Computed values

otherwise H-passivated Si(001)-2×1 surface with Ge as the topmost atomic layer, reaction Cl* + H* → HCl(g) (recombinative desorption) at the two atoms of one dimer (Ge-Cl and Ge-H), 2.36 nm² slab cell by RPBE//r2SCAN+rVV10 (remark: r2SCAN+rVV10 missed its lab check on barriers; no saddle was found) -> activation energy barrier (Ea) 1.54 eV
adsorbate-free W(110), surface W atom (bonded to 10 W, and to Hf and I of the adsorbate; level with the adsorbate-free surface's top heavy atom; one of 4 alike) beside intact adsorbed HfI4, 0.88 nm⁻² coverage by r2SCAN on r2SCAN+rVV10 geometries (remark: partly dissociated, with a bond stretched by over 18%) -> ground-state partial charge on W from Bader analysis -0.10 e, Bader charge on core-ionised W, counting the hole's positive charge -0.70 e, max–min spread in initial-state W 4f7/2 chemical shifts among like atoms 0.25 eV
adsorbed SiCl3CH3 on Ir(111) by optB88-vdW//rev-vdW-DF2 (remark: the same calculation in rev-vdW-DF2 missed its lab check) -> ΔE_ads (negative for stable adsorption) -0.61 eV, formation energy (gas-phase reference states: CH4, SiH4, HCl, H2) -3.07 eV
an isolated pair of neutral P and Mo atoms, lowest electronic state found, spin-unrestricted by scalar-relativistic r2SCAN (remark: spin-contaminated, so the true ground state's may differ) -> net unpaired electron count at an internuclear distance of 2 Å 3
the gas-phase reaction YCl2I → YCl2 + I by r2SCAN-D4//PBE0-D3(BJ) (remark: not checked against measurements) -> bond-breaking enthalpy at 298 K 369.7 kJ mol⁻¹
amorphous SiO2 surface bearing 4.1 OH groups per nm², reaction O-H* + (O)2Si(OEt)2* → (O)3Si(OEt)* + EtOH (later ligand exchange; following O-H* + Si(OEt)4 → O-Si(OEt)3* + EtOH and then O-H* + O-Si(OEt)3* → (O)2Si(OEt)2* + EtOH; the grafted Si is bonded to two O of the surface), 1.45 nm² slab cell by ωB97M-V//r2SCAN+rVV10 with a CCSD(T) cluster correction (remark: not checked against measurements; may be largely strain; one patch of a glass that a learned potential made) -> E_rxn to fully separated products 1.71 eV, ΔEr to the adsorbed product state, prior to desorption 0.92 eV, product desorption energy 0.79 eV
the gas-phase reaction Ti(iBu)Cl3 → TiHCl3 + Me2C=CH2 by ωB97M-V//PBE0-D3(BJ) (remark: not checked against measurements; the saddle lies below the separated products) -> one-step activation enthalpy at 298 K 110.2 kJ mol⁻¹, ΔG‡ (298 K, 1 bar), one step 113 kJ mol⁻¹, ΔG‡ (500 K, 1 bar), one step 114 kJ mol⁻¹, ΔG‡ (700 K, 1 bar), one step 115 kJ mol⁻¹
Si(111), with one H on each top Si atom, ordered monolayer of the alkene C6H12 (Si-H* + R-CH=CH2 → Si-CH2CH2R*, R = butyl) by r2SCAN+rVV10 on rev-vdW-DF2 geometries (remark: this kind of calculation missed its lab check) -> packing density with the lowest energy per molecule among 3.13, 3.91 and 5.21 3.91 molecules/nm²
cyclo[CH2CH2CH2CH2CH2CH](ads) → cyclo[CH2CH2CH2CH2CHCH](ads) + H(ads) over Al-terminated Al3Ti (110) by optB88-vdW//rev-vdW-DF2 (remark: not checked against measurements) -> reaction energy relative to isolated adsorbed species, without coadsorbate interactions 0.41 eV
amorphous InGaZnO4 quenched at 270 K/ps, Zn atom (with a share of the trapped electrons; neighbours O at 1.96, 2.10 and 2.49 Å; nearest metal Ga at 2.60 Å; 2.11 Å from the defect) at an O vacancy holding one H (charge -1; as H on metal; the missing O was bonded to 2 In and 2 Zn; nearest metals Zn at 1.8 Å, In at 2.1 Å, Zn at 2.1 Å, In at 2.4 Å and Ga at 3.3 Å) by r2SCAN ΔSCF (remark: not checked against measurements; a learned potential made the glass; it may ionize in a larger cell; metals trap two of the electrons, and in HSE06 such forms are almost never as stable as charge +1; without the cell's charged background, about 0.2 eV higher per unit of positive charge) -> core-electron binding energy shift ΔCEBE of Zn 2p from the Zn mean in the defect-free film 0.12 eV
LuPd2Si in Pnma, orthorhombic, r2SCAN-optimized geometry, lattice parameters a > b > c by r2SCAN+SOC -> specific Sharvin conductance, (111) plane 0.244 ×10¹⁵ S/m²
asymmetric 48.9° grain boundary (1 -4 0)/(-10 -2 7) (Σ51) in CsCl-type RhAl by r2SCAN (remark: not checked against measurements) -> grain boundary energy (γgb) 1.84 J m⁻²
the gas-phase ion-pair formation e⁻ + FeI2(CO)3 → FeI(CO)3⁺ + I⁻ + e⁻ by r2SCAN-D4//ωB97X-D3(BJ) (remark: not checked against measurements; a ground state's spin is unsure) -> thermodynamic threshold energy at 0 K 6.89 eV
wurtzite GaN alloyed with In at 4.17% of the cation sites, zero external stress, random alloy modelled by one Ga46In2N48 SQS, no domain walls by r2SCAN (remark: not checked against measurements) -> piezoelectric stress coefficient e33 0.75 C m⁻², piezoelectric stress coefficient e31 -0.42 C m⁻², piezoelectric stress coefficient e15 -0.29 C m⁻², e31,f -0.60 C m⁻²
molecular N2 trapped interstitially in an amorphous In/Ga/Zn oxide, In:Ga:Zn = 1:1:4, charge 0, as an N2 molecule, with N bonded to no metal, and N bonded to Zn at 2.30 Å by r2SCAN (remark: a learned potential made the glass) -> d_N–N 1.099 Å, highest defect-mode frequency in the harmonic, fixed-host approximation 2328 cm⁻¹, mean Bader charge on those nitrogen atoms -0.06 e
third transition state in the aqueous cleavage of the Si-Si bond of Si(OH)F2-SiH3 (a cluster model of silicon) by HF2⁻, 3 further explicit waters, etchant at 1 mol/L, associative path; at this point: Si-Si breaks by ωB97M-V/SMD//B3LYP-D4 -> Si-Si Wiberg bond order (bond to the leaving group) 0.12, intrinsic atomic orbital (IAO) charge on the Si center 2.03 e, intrinsic atomic orbital (IAO) charge of the departing silicon -0.27 e
gaseous 4-CF3C6H4NH2, name: 4-(trifluoromethyl)aniline by ωB97M-V//ωB97X-D3(BJ) -> C 2p component of the MO emptied upon vertical ionization 66 %, N 2p component of the MO emptied upon vertical ionization 29 %, root-mean-square orbital radius r_rms of the electron removed by vertical ionization 2.1 Å
the gas-phase reaction Cu(NEt2) → Cu(NHEt) + C2H4 by transition-state theory on ωB97M-V//PBE0-D3(BJ) (remark: not checked against measurements; the program warned about an electronic state) -> log10(k∞/s⁻¹) at 200 °C -13.0, log10(k∞/s⁻¹) at 300 °C -8.3, log10(k∞/s⁻¹) at 400 °C -5.0
the gas-phase dissociation InMe2(hfac) → InMe2 + hfac, hfac: hexafluoroacetylacetonato by r2SCAN-D4//ωB97X-D3(BJ) (remark: not checked against measurements) -> bond dissociation energy D_0 4.37 eV
SiH2I2 adsorbed on the Si-terminated Mo3Si(110) surface by r2SCAN+rVV10//rev-vdW-DF2 (remark: the same calculation in rev-vdW-DF2 missed its lab check on binding energies; some starts fell apart, so it may be short-lived) -> free energy of adsorption with harmonic vibrational contributions at 200 °C and 10 Pa -0.64 eV, free energy of adsorption with harmonic vibrational contributions at 300 °C and 10 Pa -0.36 eV, free energy of adsorption with harmonic vibrational contributions at 400 °C and 10 Pa -0.09 eV
decomposition of adsorbed RuH(PF2)(PF3) to adsorbed RuH(PF2) and adsorbed PF3 on the Ru(0001) surface by RPBE//rev-vdW-DF2 (remark: an earlier saddle may be higher) -> energy barrier for the surface reaction from the adsorbed initial state 0.72 eV
oxygen vacancy in an O-excess (1.1 nm⁻²) stack of amorphous SiO2 between Ru(0001) electrodes, interface #1, 6.0 Å from the electrode's outermost atomic layer, in amorphous SiO2, CN = 2 (Si), 10.5×10¹³/cm² by r2SCAN (remark: one site in one model) -> q at EF of the electrode 0.00 e, number of electrons transferred from the defect to the electrode (Bader) 0.00, smallest Si-Si separation across the vacancy 2.36 Å
HF-induced Si–H bond breaking in the silicon model cluster Si(SiH3)(OH)2–H in water, plus 3 explicit H2O, etchant conc. 1 M, proceeding associatively by DLPNO-CCSD(T)/CBS//B3LYP-D4 plus ωB97M-V/SMD solvation (remark: this method missed its lab check) -> Gibbs free energy barrier at 25 °C (largest rise from the reactants or any preceding minimum) 71.7 kJ mol⁻¹, log10 k (Eyring, per bond, k in s⁻¹, 25 °C, 1 M etchant) 0.2
polar orthorhombic (Pca2_1) ZrO2, Gd on 12.5% of cation sites, Ge on 6.25% of cation sites, compensating O vacancies on 3.12% of O sites, unstressed, disorder represented by a single Zr26Gd4Ge2O62 quasirandom cell by HSE06 (remark: not checked against measurements; the polar phase is strongly distorted) -> Hill-averaged bulk modulus 174 GPa, shear modulus (Voigt–Reuss–Hill average) 80 GPa